{"formula": "ScYO3", "sg": "R3c", "experiment": "ScYO3 (perovskite, Pnma): density 4.931 g/cm³ (from unit-cell volume)", "xc": "r2SCAN", "density ρ [g/cc]": 4.678, "avg. NN distance r_NN [Å]": 2.105, "unit-cell edge length a [Å]": 5.571, "lattice constant c [Å]": 14.41, "average distance from the Y site to its 6 nearest neighbors [Å]": 2.297}
{"formula": "Ge3As4", "sg": "P63/m", "xc": "r2SCAN", "density ρ [g/cc]": 4.555, "avg. NN distance r_NN [Å]": 2.469, "unit-cell edge length a [Å]": 10.38, "lattice constant c [Å]": 4.045, "average distance from the As site to its 3 nearest neighbors [Å]": 2.480}
{"formula": "Zr6CoAlSb", "sg": "P-62m", "xc": "PBEsol", "density ρ [g/cc]": 6.930, "avg. NN distance r_NN [Å]": 2.756, "unit-cell edge length a [Å]": 7.840, "lattice constant c [Å]": 6.797}
{"formula": "elemental sulfur", "sg": "P3121", "experiment": "S (rhombic α, Fddd): density 2.07 g/cm³ (293 K)", "xc": "PBEsol", "density ρ [g/cc]": 2.150, "avg. NN distance r_NN [Å]": 2.074, "lattice constant c [Å]": 4.397, "average distance from the S site to its 2 nearest neighbors [Å]": 2.074}